DFT results

When YCoSn (P4/nmm) is calculated with DFT-r2SCAN, the net magnetization is 0.00 μB per atom.
We ran DFT-r2SCAN on Co2RhSi (Pnma) and found that its density ρ is 8.74 g cm⁻³, its E_hull (compound itself excluded from the hull) is 44 meV/atom, its cohesive energy per atom is 5.28 eV/atom and its DOS at E_F is 0.55 per eV per atom.
We ran r2SCAN+rVV10 on CuMnOSe (Pc) (remark: the magnetic order is undecided) and found that its net magnetization is 0.37 μB per atom.
We ran DFT-r2SCAN on YCr (Pm-3m) (no spin) and found that its ΔH_f is 1.17 eV/atom.
When TiMo3Mn6Ge2 (P3m1) is calculated with DFT-r2SCAN (remark: the magnetic order is undecided), the net magnetization is 0.00 μB per atom.
We ran DFT-r2SCAN on Zn5Fe5GaGeS16 (P1) and found that its mean atomic volume is 21.4 Å³ per atom.
We ran r2SCAN+U on Be4NiO5 (Pmn2_1) and found that its shear modulus is 145.5 GPa and its tensile modulus is 357 GPa.
We ran DFT-r2SCAN on the (010) surface of MgAl2SiN4 (Pc) and found that its specific surface energy is 1.94 J/m^2.